First-principles data

According to HSE06-D3(BJ)//r2SCAN+rVV10, the reaction O-AlMe2* + glycol → O-AlMe(OCH2CH2OH)* + CH4 (co-reactant's ligand exchange; following O-H* + AlMe3 → O-AlMe2* + CH4; the grafted Al is bonded to one O and one OH of the surface) on α-cristobalite SiO2(101) at a hydroxyl coverage of 4.9 nm⁻² (one OH per silanol Si) (lateral cell size 1.63 nm²) (remark: r2SCAN+rVV10 missed its lab check on barriers) has a reaction barrier with respect to the adsorbed initial state of 0.80 eV, a ΔE‡ relative to separated reactants of -0.44 eV and a backward activation energy from the adsorbed product complex of 1.27 eV.

According to RPBE//r2SCAN+rVV10, the etch step (*Ge)2(*GeI)GeI + HF(g) → (*Ge)2(*GeI)GeF + HI(g) (HF replacing I) on Ge(100)-(2×1) surface with every surface dimer terminated by one I per atom (A = 1.28 nm² per surface cell) (remark: r2SCAN+rVV10 missed its lab check on barriers) has an energy barrier from the adsorbed state of 1.24 eV, an energy of the transition state relative to the isolated reactants of 1.24 eV and a backward barrier from the adsorbed product state of 1.22 eV.